Within ωB97M-V//ωB97X-D3(BJ), InH2F + AlH3 → InH3 + AlH2F (gas-phase ligand exchange) (remark: not checked against measurements) is found to have a ΔrH(298 K) of -112.0 kJ mol⁻¹, a free enthalpy of reaction ΔrG at 100 °C and 1 bar of -111.1 kJ mol⁻¹, a free enthalpy of reaction ΔrG at 200 °C and 1 bar of -110.8 kJ mol⁻¹, a free enthalpy of reaction ΔrG at 300 °C and 1 bar of -110.5 kJ mol⁻¹ and a free enthalpy of reaction ΔrG at 400 °C and 1 bar of -110.2 kJ mol⁻¹.
Within hybrid DFT (HSE06), I incorporated on the Te sublattice in monoclinic arsenic(III) telluride (on the 4i site with 3 As neighbours at a mean 2.82 Å) (remark: a lower state may be missing; spin-orbit coupling matters here, and is left out; this method missed its lab check) is found to have a (-1/+1) thermodynamic transition level below the conduction band edge of 0.30 eV.
Within DFT (LDA), Mg+V co-substituted AlN in the zinc blende structure (cation site fractions: Mg 8.33%, V 4.17%) (stress-free, one quasi-random Al42Mg4V2N48 cell) (remark: not checked against measurements) is found to have a total energy difference with respect to the wurtzite phase of 86.3 meV per formula unit.
Within r²SCAN-D4//ωB97X-D3(BJ), the gas-phase reaction between Ti(N(CH3)2)4 and SiH2Cl2 that forms TiH(N(CH3)2)3 and SiHCl2N(CH3)2 (remark: not checked against measurements) is found to have a ΔrH(298 K) of 25.2 kJ mol⁻¹.
O2 on Cp-precovered Rh(211) (1.7 Cp/nm²) (1.78 nm² cell) was studied in rev-vdW-DF2 (remark: this method missed its lab check on clean surfaces; it may split as it lands; the search may have missed a lower arrangement of the layer), where its adsorbate binding energy (negative = attractive) equals -2.38 eV.
The band of the C-C stretch of CH bonded to two C (mixed with the bend of CH bonded to two C; the highest in wavenumber of 4 such; 2 modes per cell) at the reacting site after the step Si-H* + SiPh(OMe)3 → Si-SiPh(OMe)2* + MeOH on H-saturated Si(100)-2×1 (two H per dimer, one on each Si) (1.2 nm² cell) was studied in DFT-PBEsol (remark: not checked against measurements; the product may have lower forms; rough, from few k-points), where its in-plane IR intensity per cell (x + y) equals 2.5 km/mol.
Within hybrid DFT (HSE06), Ru_W–H_ad complex in free-standing monolayer 2H-WSe2 (remark: the same atoms are lower as another defect; such sites, shapes and spins missed their lab check) is found to have a total spin magnetization for charge state +1 of 0.0 μB, a d(Ru–Se) to the nearest neighbour at q = +1 of 2.43 Å, a Bader (QTAIM) charge of the Ru atom, q = +1 of 0.21 e, a d(H–Se) to the nearest neighbour at q = +1 of 1.50 Å, a vertical height of H above the outermost atomic layer of the monolayer, charge state +1 of 1.16 Å and a Bader (QTAIM) charge of the H atom, q = +1 of -0.10 e.
Cu incorporated on the Mo sublattice in 2H-molybdenum(IV) selenide (space group No. 194) was studied in hybrid DFT (HSE06), where its Cu–Se nearest-neighbour bond length for charge 0 equals 2.33 Å, its displacement of Cu from the lattice site in charge state 0 equals 0.51 Å, its Cu–Se nearest-neighbour bond length for charge -1 equals 2.33 Å, its displacement of Cu from the lattice site in charge state -1 equals 0.51 Å, its Cu–Se nearest-neighbour bond length for charge -2 equals 2.39 Å and its displacement of Cu from the lattice site in charge state -2 equals 0.53 Å.
Within rev-vdW-DF2, the surface reaction AlH(CH3)2_ad → Al(CH3)2_ad + H_ad on Al-terminated Al3Ta(110) in the presence of 5.7 coadsorbed I per nm² (1.4 nm² cell) (remark: this method missed its lab check on clean surfaces' barriers; it binds differently on the clean surface) is found to have a transition-state energy relative to that on the clean surface, both referenced to the gas phase of 0.17 eV.
An In atom (bonded to 5 O at 2.04 to 2.36 Å) in amorphous mixed oxide of indium, gallium and zinc in the atomic proportions 5:1:3 (defect-free, quenched sample 6) was studied in DFT (r2SCAN) (remark: such values missed their lab check, which had only other elements; a learned potential made the glass), where its ¹¹⁵In NMR quadrupolar coupling parameter C_Q equals -174 MHz and its quadrupolar asymmetry equals 0.87.
Within RPBE on r²SCAN geometries, vacancy-mediated Sb diffusion in NbC (niobium(IV) carbide) (space group No. 225) (on Nb's site, paired with a vacancy of Nb) (remark: the same calculation in r2SCAN missed its lab check; the ideal crystal is unstable in this method) is found to have an activation energy for diffusion with a frozen-in vacancy concentration of 4.54 eV.
Nb incorporated on the Hf sublattice next to N incorporated on the O sublattice in m-hafnium dioxide (charge -1, spin 1/2, on the O site with 4 Hf at a mean 2.20 Å, about C1 symmetry, nucleus: Hf with 7 O at 2.05 to 2.25 Å, 3.44 Å from the atom with the most spin) was studied in hybrid DFT (HSE06), where its Voronoi spin population of the atom equals 0.004 electrons and its d-projected spin magnetization within the atom's PAW sphere equals 0.003 electrons.
Within LAK on r²SCAN geometries, Fd-3m Ge_(1−x)Zn_x with x = 1.56% (6.8×10²⁰ substitutional Zn atoms per cm³) (periodic array of neutral dopants, at the undoped r2SCAN lattice, no spin-orbit coupling, conduction band edge taken at L) (remark: not checked against measurements) is found to have an energy of the Γ valley above the CBM (undoped) of 0.032 eV, a doping-induced change in the conduction valley offset EΓ − Ec of 0.017 eV, a conduction valley offset ΔEΔ from the band edge at k/kX = 0.81 in the undoped crystal of 0.301 eV and a doping-induced shift of the conduction band valley at 0.81 of the way from Γ to X relative to the band edge of -0.004 eV.
AlN in the flat-layer P6_3/mmc-type hexagonal structure (planarity imposed), with Zn on 8.33% and Hf on 8.33% of cation sites (clamped to the wurtzite phase's (0001) plane at 0% biaxial strain, one quasi-random Al40Zn4Hf4N48 cell) was studied in r²SCAN+rVV10 (remark: not checked against measurements), where its energy relative to the wz film equals 357.8 meV per formula unit.
Within HSE06 on r²SCAN geometries, tellurium on the antimony sublattice at the Ga-core 90° Shockley partial dislocation in GaSb (gallium(III) antimonide) (space group No. 216) (Burgers vector 1/6⟨112⟩, line along ⟨110⟩, glide plane (111), core structure: glide set, with the double-period reconstruction, one defect per 17.3 Å of line) (remark: not checked against measurements; an electronic state is unsure) is found to have a ground-state charge of the core-segregated defect with EF at the middle of the band gap of 1 e and a lowest-formation-energy charge state in the bulk crystal, EF at midgap of 1 e.
Au on Si's site with added H near the interface of SiO2 on Si0.75Ge0.25(001) strained to Si (3.6 Å into the Si0.75Ge0.25 from interface 1) was studied in hybrid DFT (HSE06) (remark: one site in one model; shallow levels aren't counted), where its charge state with minimum formation energy at the Si0.75Ge0.25 VBM equals 0.00 e and its thermodynamically stable charge state at EF = E_CBM in Si0.75Ge0.25 equals -2 e.
Within hybrid DFT (HSE06), N on O's site next to a vacancy of O in ZrSiO4 (space group I41/amd) (charge +2, spin 1/2, about Cs symmetry, nucleus: O with 1 Si at 1.63 Å and 2 Zr at 2.10 to 2.37 Å, 2.94 Å from the atom with the most spin, mean of 2 alike) is found to have a ¹⁷O isotropic hyperfine coupling constant of -4.75 MHz, a ¹⁷O anisotropic hfi parameter (A∥ − a)/2 of -2.45 MHz, a ¹⁷O nuclear quadrupole coupling e²Qq/h of -2.79 MHz, a η_EFG of 0.83, a Voronoi spin population of the atom of 0.013 electrons and a spin-up minus spin-down s occupation in the atom's PAW sphere of 0.001 electrons.
Within hybrid DFT (HSE06), P incorporated on the O sublattice in rutile stannic oxide (space group No. 136) (charge +3, P relaxed off the site, like an interstitial beside a vacancy) is found to have an on-site IFC of P (softest axis) of 21.7 eV/Å², a P self-force constant in the principal direction of intermediate stiffness of 26.0 eV/Å² and a P self-force constant along the stiffest principal axis of 32.6 eV/Å².
Within ωB97M-V/SMD//B3LYP-D4, HF2⁻-induced Si-H bond rupture in the SiH2(GeH3)-H cluster of SiGe, with NH4⁺, in water (3 further explicit waters, etchant at 1 mol/L, its parts already together, associative path) (remark: this method missed its lab check) is found to have a Gibbs energy of activation at 25 °C taken as the largest increase from the reactants or any preceding minimum of 76.9 kJ mol⁻¹ and a base-10 logarithm of the per-bond Eyring rate in s⁻¹ at 25 °C and a pre-associated etchant concentration of 1 mol L⁻¹ of -0.7.
C on Ga's site with added H near the interface of Si3N4 on the polar faces of GaN (5.7 Å into the GaN from interface 1, the Ga face, (0001), of GaN against Si3N4) was studied in hybrid DFT (HSE06) (remark: one site in one model; the passivant doesn't stay bonded at the defect; not checked against measurements), where its binding energy of H relative to a free H atom (positive if bound), charge state +1 before and after binding equals 2.39 eV, its H BE w.r.t. isolated atom (Fermi level at GaN VB maximum, positive = bound) equals 4.81 eV and its H removal energy referenced to the free atom at EF = (Ec + Ev)/2 of GaN (positive if bound) equals 3.20 eV.
Within G0W0@ωB97X-D3(BJ)//ωB97X-D3(BJ), gaseous GaCl2(OH) (name: dichloro(hydroxo)gallium) (remark: not checked against measurements) is found to have an EB of occupied level 2 (numbered from the HOMO, degenerate levels grouped) of 12.3 eV, an EB of occupied level 3 (numbered from the HOMO, degenerate levels grouped) of 12.3 eV, an EB of occupied level 4 (numbered from the HOMO, degenerate levels grouped) of 13.1 eV, an EB of occupied level 5 (numbered from the HOMO, degenerate levels grouped) of 13.1 eV, an EB of occupied level 6 (numbered from the HOMO, degenerate levels grouped) of 13.8 eV and an EB of occupied level 7 (numbered from the HOMO, degenerate levels grouped) of 15.5 eV.
Zn(C2H5)2 on Cp-precovered Mo(110) (2.3 Cp/nm²) (1.75 nm² cell) was studied in RPBE//rev-vdW-DF2 (remark: the same calculation in rev-vdW-DF2 missed its lab check on clean surfaces; an adsorbed state may be short-lived; it may split as it lands; the clean surface's cell may differ in width), where its shift in adsorption energy vs. the clean surface (positive if weaker) equals 0.73 eV.
interstitial In near the interface of amorphous SiO2 on amorphous InGaZnO4 (model 2) (0.6 Å into the amorphous SiO2 from interface 1, bonded to 6 O at charge +3, bonded to 6 O at charge +1, Fermi level at the VBM of amorphous InGaZnO4, against tetragonal In) was studied in hybrid DFT (HSE06) (remark: one site in one model; a hybrid's energy for a metal is a doubtful reference; not checked against measurements), where its formation energy (q = +2) equals -3.97 eV and its formation energy (q = +1) equals -2.24 eV.
a single C adatom on bare CoSi2(111), ending in a Si-Co-Si trilayer was studied in r²SCAN+rVV10 (remark: not checked against measurements), where its adsorption energy relative to the free atom (negative = bound) equals -6.172 eV.
Within HSE06 ΔSCF, a C atom (bonded to 1 C at 1.68 Å and 4 Si at 1.79 to 1.92 Å; 2.0 Å from the defect's centre; 1.5 Å into the 4H-SiC from the interface at the Si face (0001) of 4H-SiC) at a C dangling bond (backed by three Si, a C adatom over a second-layer C) with added H (charge +2; 0.5 Å into the amorphous SiO2 from the interface at the Si face (0001) of 4H-SiC) in a stack of model 2 of the polar SiO2/4H-SiC interfaces (remark: atoms' shifts narrowly missed their lab check; one small model of the interface; the defect has rebonded away from its first site) is found to have a ΔBE (C 1s, same atom, with defect minus without) of 3.45 eV.
An ordered monolayer of the alcohol C10H5F17O (R-OH → RO* + ½ H2, R = 1H,1H,2H,2H-perfluorodecyl) on bare Cu(100) (2.25 molecules per nm², 1 per cell) was studied in r²SCAN+rVV10 on rev-vdW-DF2 geometries (remark: this kind of calculation missed its lab check; such changes were mostly too negative), where its work function shift relative to the uncoated surface equals -0.52 eV.
Intact adsorbed pyridine on fluorinated anatase TiO2(101), with 5.2 terminal F and 5.2 bridging F per nm² (coverage 0.86 per nm²) was studied in r²SCAN on r²SCAN+rVV10 geometries, where its vacuum-level shift upon adsorption (vs. the adsorbate-free surface) equals -1.53 eV.
Within RPBE, Sn diffusion along the coincidence interface of Cu(111) with Ti(0001) (matched at 4:3 surface cells, rotated by 30°, Ti strained by -0.6% and -0.6%) (remark: the same calculation in r2SCAN missed its lab check; an idealized interface; may depend on the cell's width) is found to have an Em(Sn_Cu–V_Cu) along [-101] of 0.70 eV and an Em(Sn_Cu–V_Cu) along [1-21] of 0.70 eV.
Within PW6B95-D3(BJ)//ωB97X-D3(BJ), the product complex of the gas-phase protolysis SiH2I2 + CH3C(O)OH → SiH2IOC(CH3)(O) + HI (singlet) (remark: not checked against measurements) is found to have an enthalpy minus the summed enthalpies of the isolated reactants, all at 298 K of -16.9 kJ mol⁻¹.
A Ga atom (bonded to 4 O; 3.36 Å from the defect) at an O vacancy holding two H (charge +2; as one H on metal and a hydroxyl; the missing O was bonded to 3 In and 1 Zn; nearest metals In at 2.1 Å, In at 2.3 Å, Zn at 2.3 Å, In at 2.6 Å and Ga at 3.3 Å) in amorphous mixed oxide of indium, gallium and zinc in the atomic proportions 4:1:1 was studied in DFT (r2SCAN) (remark: not checked against measurements; a learned potential made the glass; without the cell's charged background, about 0.2 eV higher per unit of positive charge; with the core hole its sign may differ), where its Ga 1s XPS binding energy shift (initial-state approximation) referenced to the mean of all Ga sites in the defect-free film equals -0.04 eV and its defect-induced initial-state shift in the Ga 1s binding energy of the same atom equals 0.02 eV.
Within HISS, interstitial oxygen in low-density amorphous InGaZnO4 (5.53 g/cm³) (at a site where it rests at charge 0 as a peroxide ion, with O bonded to Zn at 1.89 Å, In at 2.10 Å, and O bonded to Ga at 1.88 Å, Zn at 2.13 Å) (remark: a learned potential made the glass; not checked against measurements, and a related check on crystals missed; a single hole may be bound too weakly; one site in one model) is found to have an effective two-electron correlation energy (U_eff) of -0.94 eV.
the second transition state in the aqueous cleavage of the Si-Cl bond of Si(SiH3)3-Cl (a cluster model of silicon after a halogen's etch) by HF (2 further explicit waters, etchant at 1 mol/L, associative path; at this point: Si-Cl breaks and H transfer) was studied in B3LYP-D4/C-PCM, where its distance between the central Si and the leaving Cl equals 3.133 Å and its modulus of the imaginary frequency ωi equals 83 cm^-1.